{"compound": "Zr4Ti4Cu3Ag", "space_group": "I4mm", "method": "DFT-PBEsol", "remark": "doubtful: the cell and its end members may not have kept one structure", "energy of mixing from ZrTiAg and ZrTiCu in the P4/nmm structure [meV/atom]": 10.48}